Calculated properties

H interstitial in amorphous In-Hf-O (In:Hf = 5:1), average over sites, Fermi energy at the conduction band bottom, with respect to ½H₂ by HSE06 (relaxed in HSE06) (remark: a learned potential made the glass; not checked against measurements; some of its traps are shallow in r2SCAN, and may ionise in a larger cell) => defect formation energy E^f[X^q] for q = -1 0.60 eV
single N atom on the (111) facet of Al₃Sc terminated by both Al and Sc, precovered with 12.1 N per square nanometre, cell cross-section 1.16 nm^2 by RPBE//rev-vdW-DF2 (remark: the same calculation in rev-vdW-DF2 missed its lab check on clean surfaces; the surface itself rearranges; the layer rearranges into a lower form than its reference; the layer has a lower arrangement that the search missed; may include a further rebuilding of the surface) => formation energy w.r.t. NH₃(g) + H₂(g) -1.18 eV, ΔE_ads relative to the clean surface (positive = weaker adsorption) -1.27 eV
C₂H₅ on MeCp-covered Ir(111) (MeCp coverage 1.9 nm⁻²), cell cross-section 1.61 nm^2 by optB88-vdW//rev-vdW-DF2 (remark: the same calculation in rev-vdW-DF2 missed its lab check on clean surfaces) => formation energy w.r.t. CH₄(g) + H₂(g) 0.76 eV
interstitial Ga near the a-Al₂O₃/a-InGaZn₄O₇ interface, 4.7 Å into the amorphous Al2O3 from interface 1, bonded to 5 O at charge +3, bonded to 1 Al + 2 O at charge +1, Fermi level at the VBM of amorphous InGaZn4O7, against α-Ga by HSE06 hybrid DFT (remark: one site in one model; not converged with the cell's size; a hybrid's energy for a metal is a doubtful reference; not checked against measurements) => E^f (q = +3) -7.34 eV, E^f (q = +2) -3.76 eV
amorphous indium gallium zinc oxide (In:Ga:Zn = 3:1:1 in atomic ratio) with interstitial chlorine, where at net charge -1 it sits as a chloride ion forming 2.52 Å, 2.56 Å and 2.71 Å Cl–In bonds, electron chemical potential at the CBM, referred to (1/2)Cl₂ by DD-PBE0 (remark: a learned potential made the glass; not checked against measurements; one site in one model; includes a lasting rearrangement of the glass) => defect formation energy E^f[X^q] for q = -1 -1.07 eV
Ga on Si's site near the interface of pseudomorphic Si0.75Ge0.25 on Si(001), 2.0 Å into the Si from interface 1, at a site bonded to 4 Si, Fermi level at the VBM of Si0.75Ge0.25, against α-Ga and Si by HSE06 hybrid DFT (remark: one site in one model; a hybrid's energy for a metal is a doubtful reference; not checked against measurements) => E^f (q = -1) 0.85 eV
Ga vacancy near the interface of Si₃N₄ on polar Al₀.₂₅Ga₀.₇₅N, 5.8 Å into the Al0.25Ga0.75N from interface 1, the metal face, (0001), of Al0.25Ga0.75N against Si3N4, at a site bonded to 4 N, Fermi level at the VBM of Al0.25Ga0.75N, against α-Ga by HISS (remark: one site in one model; a hybrid's energy for a metal is a doubtful reference; not checked against measurements) => E^f (q = 0) 7.90 eV, E^f (q = -1) 9.85 eV, E^f (q = -2) 12.39 eV, E^f (q = -3) 15.32 eV
substitutional F on the O site in amorphous In-Ga-O (In:Ga = 1:1), O site originally coordinated by two Ga (1.88, 1.90 Å) and one In (2.18 Å), Fermi level at the CBM, referenced to ½F₂ and ½O₂ by HISS (remark: a learned potential made the glass; not checked against measurements; one site in one model; a lower form exists; may include the glass's own relaxation; it settled at another place or with other bonds) => defect formation energy E^f[X^q] for q = +1 -0.75 eV
interstitial O near the a-HfO₂/a-InGaZnO₄ interface, 0.7 Å into the amorphous InGaZnO4 from interface 2, bonded to 1 Hf + 1 In + 1 O at charge +1, bonded to 2 Hf + 1 In at charge -2, Fermi level at the VBM of amorphous InGaZnO4, against O2 molecules by HSE06 hybrid DFT (remark: one site in one model; the defect moves or rebonds away from this site; not checked against measurements) => E^f (q = -2) 5.36 eV
NH2NH adsorbed on Ru(0001) precovered with 2.9 CH2CHCH2 per nm², 1.02 nm² cell by rev-vdW-DF2 (remark: this method missed its lab check on clean surfaces) => formation energy w.r.t. NH₃(g) + H₂(g) 0.49 eV, ΔE_ads relative to the clean surface (positive = weaker adsorption) 0.45 eV
Al(N(CH3)2) adsorbed on Al-terminated NiAl(100) by rev-vdW-DF2 (remark: this method missed its lab check) => formation energy relative to Al(s), CH₄(g), NH₃(g) and H₂(g) 0.28 eV
CH2NH2 adsorbed on Al/Ru-terminated RuAl(110) by optB88-vdW//rev-vdW-DF2 (remark: the same calculation in rev-vdW-DF2 missed its lab check) => reaction energy to form it from the gases CH₄, NH₃ and H₂ 0.31 eV
H interstitial near the nitrided SiO₂–4H-SiC(112̄0) interface, 1.4 Å into the amorphous SiO2 from interface 1, bonded to 1 N at charge +1, bonded to 1 Si at charge -1, Fermi level at the VBM of 4H-SiC, against H2 molecules by r2SCAN meta-GGA (remark: one site in one model; the H stays a proton, with its electrons on the stack's own atoms; not checked against measurements) => E^f (q = 0) 1.96 eV
atomic H adsorbed on Ni/Si-terminated NiSi(111) precovered with 2.6 H per nm², 1.16 nm² cell by RPBE//rev-vdW-DF2 (remark: the same calculation in rev-vdW-DF2 missed its lab check on clean surfaces) => formation energy referenced to gas-phase H₂ -0.10 eV, ΔE_ads relative to the clean surface (positive = weaker adsorption) 0.43 eV
SiH₃SiH₂ adsorbed on the silicon-terminated (112) face of tetragonal MoSi₂ already covered with 8.1 chlorine atoms per square nanometer, cell cross-section 1.24 nm^2 by optB88-vdW//rev-vdW-DF2 (remark: the same calculation in rev-vdW-DF2 missed its lab check on clean surfaces; the surface itself rearranges; the layer rearranges into a higher form than its reference, and a lower one may exist; the layer has a lower arrangement that the search missed; may include a further rebuilding of the surface) => formation energy w.r.t. SiH₄(g) + H₂(g) 0.27 eV, ΔE_ads relative to the clean surface (positive = weaker adsorption) 1.20 eV
Zn on Hf's site near the interface of amorphous HfO2 on amorphous InGa3Zn2O8, 1.3 Å into the amorphous HfO2 from interface 2, at a site bonded to 6 O, Fermi level at the VBM of amorphous InGa3Zn2O8, against hcp Zn and hcp Hf by HISS (remark: one site in one model; not converged with the cell's size; a hybrid's energy for a metal is a doubtful reference; not checked against measurements) => E^f (q = +2) 5.99 eV, E^f (q = -2) 13.86 eV
CH₃CCHC adsorbed on the Rh (100) facet by r2SCAN+rVV10//rev-vdW-DF2 (remark: the same calculation in rev-vdW-DF2 missed its lab check) => formation energy w.r.t. CH₄(g) + H₂(g) 3.59 eV
SiH2N(CH3)2 adsorbed on Co/Si-terminated CoSi2(110) by RPBE//rev-vdW-DF2 (remark: the same calculation in rev-vdW-DF2 missed its lab check) => E_form using CH₄, NH₃, SiH₄ and H₂ gases as references 1.76 eV
ZrI on aluminum-terminated D0₂₃-structured ZrAl₃(110) by optB88-vdW//rev-vdW-DF2 (remark: the same calculation in rev-vdW-DF2 missed its lab check) => E_f [reference phases: Zr(s), HI(g), H₂(g)] -2.13 eV
interstitial O near the SiO₂/Si(110) interface, 1.7 Å from interface 1 into the Si, 2×Si bonds at Q = 0, 2×Si bonds at Q = -2, EF at Si valence-band top, chemical potential from the isolated O₂ molecule by r2SCAN meta-GGA (remark: one site in one model; its rebonding leaves an atom further out short of a bond; its depth differs with its charge; not checked against measurements) => E^f (q = -1) 0.12 eV, E^f (q = -2) 0.84 eV
cyclo[C(CHCH)CHCHCHCH](ads) on Ni₂Al₃(101̄1), Al-terminated by optB88-vdW//rev-vdW-DF2 (remark: the same calculation in rev-vdW-DF2 missed its lab check) => formation energy w.r.t. CH₄(g) + H₂(g) 6.38 eV
SiHBr adsorbate on Mo₅Si₃(110), Si-terminated by RPBE//rev-vdW-DF2 (remark: the same calculation in rev-vdW-DF2 missed its lab check) => reaction energy to form it from the gases SiH₄, HBr and H₂ -1.19 eV
SiH₃SiH₂ adsorbed on the silicon-terminated (112) face of tetragonal WSi₂ already covered with 8.0 chlorine atoms per square nanometer, cell cross-section 1.24 nm^2 by r2SCAN+rVV10//rev-vdW-DF2 (remark: the same calculation in rev-vdW-DF2 missed its lab check on clean surfaces; the surface itself rearranges; the layer rearranges into a higher form than its reference, and a lower one may exist; the layer has a lower arrangement that the search missed; may include a further rebuilding of the surface) => formation energy w.r.t. SiH₄(g) + H₂(g) 0.18 eV, ΔE_ads relative to the clean surface (positive = weaker adsorption) 1.19 eV
interstitial Ga near the interface of amorphous Al2O3 on amorphous InGa3Zn2O8, 5.2 Å into the amorphous Al2O3 from interface 2, bonded to 4 O at charge +3, bonded to 1 O at charge +1, Fermi level at the VBM of amorphous InGa3Zn2O8, against α-Ga by HISS (remark: one site in one model; a hybrid's energy for a metal is a doubtful reference; not checked against measurements) => E^f (q = +3) -9.78 eV, E^f (q = +2) -5.54 eV, E^f (q = +1) -1.72 eV
IrCl(CO) on IrSi(011) (axes b < a < c), Si termination, precovered with 2.5 Cl per nm², cell cross-section 1.57 nm^2 by rev-vdW-DF2 (remark: this method missed its lab check on clean surfaces; an adsorbed state may be short-lived) => formation energy relative to Ir(s), CH₄(g), H₂O(g), HCl(g) and H₂(g) 0.49 eV, ΔE_ads relative to the clean surface (positive = weaker adsorption) 0.06 eV
germanium vacancy close to the Ge(001)/SiO₂ interface, Ge side of interface 1, depth 4.9 Å, site with 4 Ge neighbors, EF = E_VBM of Ge, Ge reference by HSE06 hybrid DFT (remark: one site in one model; a nearby site is lower; a lower state of another sort isn't counted; not checked against measurements) => E^f (q = -4) 5.11 eV
Cu(CH3N(CH3)CH2C(CH3)O) adsorbed on Al/Cu-terminated η2-CuAl(001) (axes b < c < a) by r2SCAN+rVV10//rev-vdW-DF2 (remark: the same calculation in rev-vdW-DF2 missed its lab check) => formation energy relative to Cu(s), CH₄(g), H₂O(g), NH₃(g) and H₂(g) 3.93 eV
an O vacancy near the interface of ZrO2/SiO2 on Si(001), 3.7 Å into the amorphous ZrO2 from interface 3, the second interface of SiO2 with ZrO2, at a site bonded to 3 Zr, Fermi level at the VBM of Si, against O2 molecules by HSE06 hybrid DFT (remark: one site in one model; not checked against measurements) => E^f (q = +1) 5.52 eV, E^f (q = 0) 6.09 eV
atomic Si adsorbed on Si-terminated TaSi2(10-12) precovered with 7.9 Si per nm², cell cross-section 1.53 nm^2 by RPBE//rev-vdW-DF2 (remark: the same calculation in rev-vdW-DF2 missed its lab check on clean surfaces) => formation energy w.r.t. SiH₄(g) + H₂(g) 0.25 eV, ΔE_ads relative to the clean surface (positive = weaker adsorption) 0.40 eV
Hf(CH3)(NH2)Cp2 adsorbed on Hf/N-terminated HfN(100) by optB88-vdW//rev-vdW-DF2 (remark: the same calculation in rev-vdW-DF2 missed its lab check) => formation energy relative to Hf(s), CH₄(g), NH₃(g) and H₂(g) 7.18 eV
CH₂CCHCHCHCHCC on Al/Cu-terminated θ-CuAl₂(101) by r2SCAN+rVV10//rev-vdW-DF2 (remark: the same calculation in rev-vdW-DF2 missed its lab check) => formation energy w.r.t. CH₄(g) + H₂(g) 11.55 eV
interstitial H near the interface of orthorhombic Hf0.5Zr0.5O2(100) on amorphous SiO2, 2.3 Å into the orthorhombic Hf0.5Zr0.5O2 from interface 1, bonded to 1 O at charge +1, bonded to 1 Si at charge -1, Fermi level at the VBM of orthorhombic Hf0.5Zr0.5O2, against H2 molecules by HISS (remark: one site in one model; its depth differs with its charge; not checked against measurements) => E^f (q = +1) -3.31 eV, E^f (q = -1) 4.97 eV